With harmonic transition-state theory on RPBE//rev-vdW-DF2, we obtain for CH2C* dissociation into CH2* and C* on Si-terminated HfSi(210), cell axes b < c < a (remark: the surface itself rearranges) a log10 of the reverse rate constant in s⁻¹ at 300 °C, per site at unit coverages of 1.2. Calculations on C on As's site next to Se on As's site in zinc-blende GaAs in F-43m (charge 0, Cs symmetry, local vibrational mode: the 3rd highest of 3, mainly a stretch of Ga-C) with DFT (r2SCAN) yield a harmonic vibrational frequency shift on substituting ¹³C for the defect's ¹²C of -20.1 cm-1.